Task: estimate the rev-vdW-DF2 result for GaBNAs (P-6m2).
Answer: ΔH_f 0.16 eV per atom

Task: estimate the hybrid DFT (HSE06) result for the Ba-Cd-Bi compound Ba2CdBi2 (Cmc21).
Answer: ΔH_f -0.93 eV per atom

Task: estimate the PET-OMat-S (machine-learned potential) result for the Nb-V-Al compound Nb2VAl3 (C2/m).
Answer: ΔH_f -0.27 eV per atom

Task: estimate the DFT-PBEsol result for GdTaSbO (P4/nmm).
Answer: ΔH_f -1.67 eV per atom

Task: estimate the DFT (r2SCAN) result for calcium indium oxide (Ca3InO) (Pm-3m).
Answer: ΔH_f -1.57 eV per atom

Task: estimate the r2SCAN+SOC result for hafnium palladium hydride (Hf2PdH2) (I4/mmm).
Answer: ΔH_f -0.56 eV per atom

Q: What does DFT-PBEsol give for the Ni-Pb compound Ni5Pb (R32)?
A: The ΔH_f is 0.17 eV per atom.

Task: estimate the PET-OMat-S (machine-learned potential) result for AgCuZn2 (Pmmn).
Answer: ΔH_f -0.05 eV per atom

Q: What does DFT (r2SCAN) give for SnGe3 (Pmn21)?
A: The ΔH_f is 0.05 eV per atom.

Q: What does r2SCAN+D3(BJ)-ATM give for cadmium mercury selenide (Cd5HgSe6) (P31m)?
A: The ΔH_f is -0.66 eV per atom.

Q: What does hybrid DFT (HSE06) give for stannite Cu2HgGeS4 (I-42m)?
A: The ΔH_f is -0.41 eV per atom.

Task: estimate the MACE-MPA-0 (machine-learned potential) result for Ru3Pd3Ge2Si (Amm2) (remark: doubtful: it relaxed to a cell whose proportions differ from the given one's by over 8%).
Answer: ΔH_f -0.30 eV per atom

Task: estimate the PET-OMAD-S (machine-learned potential) result for Au3In (Pm-3m).
Answer: ΔH_f -0.10 eV per atom

Task: estimate the r2SCAN+rVV10 result for GeHf3C3Sn (Pmm2).
Answer: ΔH_f -0.12 eV per atom

Q: What does hybrid DFT (HSE06) give for yttrium platinum palladium phosphide (Y2PtPdP2) (P-6m2) (remark: doubtful: it includes the strain energy of another functional's geometry)?
A: The ΔH_f is -1.52 eV per atom.

Task: estimate the DFT-PBEsol result for cesium copper aluminum fluoride (CsCuAlF6) (C2).
Answer: ΔH_f -2.73 eV per atom

Q: What does vdW-DF3-opt2 give for PtSe2Cl6 (P-1)?
A: The ΔH_f is -0.49 eV per atom.

Q: What does r2SCAN+SOC give for Sc2CuAl3 (Cm)?
A: The ΔH_f is -0.48 eV per atom.

Q: What does SevenNet-l3i5 (machine-learned potential) give for the Sc-Pd-Pt compound Sc2Pd3Pt (R-3m)?
A: The ΔH_f is -0.76 eV per atom.

Task: estimate the hybrid DFT (HSE06) result for BaLaS2F (P4/nmm).
Answer: ΔH_f -2.83 eV per atom

Task: estimate the WC result for thallium copper indium chloride (TlCu2InCl6) (R-3) (remark: doubtful: it includes the strain energy of another functional's geometry).
Answer: ΔH_f -0.80 eV per atom

Q: What does rev-vdW-DF2 give for the Mg-Sc-Pd compound Mg2ScPd2 (C2/m)?
A: The ΔH_f is -0.62 eV per atom.

Q: What does hybrid DFT (HSE06) give for Sn4SiGe3 (Pmm2)?
A: The ΔH_f is 0.11 eV per atom.

Q: What does hybrid DFT (HSE06) give for InAlGa2As4 (Amm2)?
A: The ΔH_f is -0.45 eV per atom.